Computed values

BaCa8Cu7F32 in Cmmm by a learned potential, harmonic, on a structure that the potential relaxed and DFT didn't -> frequency of the softest zone-centre optic mode with a machine-learning interatomic potential (negative when imaginary) 22 cm-1, ω_max(Γ) (MLIP, no LO-TO splitting) 530 cm-1, lowest phonon frequency at cell-doubling wavevectors from a machine-learning potential (negative if imaginary) -20 cm-1, largest imaginary phonon frequency from a machine-learning potential (given as negative, 0 if none) -20 cm-1, upper limit of the phonon spectrum predicted by an ML potential 556 cm-1
GaAl2N3(310) slab in Cmc21 by r2SCAN meta-GGA -> E_surf 2.22 J/m2